Calculated properties

RuAl (Pm3̄m), under a constant hydrostatic pressure of 4 GPa, in tension along [111], other stresses relaxed, stress and strain counted from the hydrostatic state by DFT-r2SCAN (remark: run without spin, though a magnetic state lies lower at the highest stress) => distance between the Ru-Al neighbours that the load stretches most (at 12.5% tensile strain) 2.888 Å